First-principles data

diopside-type CaMgGe2O6, conduction electrons; HSE06 with spin–orbit coupling; S (300 K, doping 1e+18 cm⁻³) -378 μV K⁻¹; S (300 K, doping 1e+19 cm⁻³) -189 μV K⁻¹; S (300 K, doping 1e+20 cm⁻³) -57 μV K⁻¹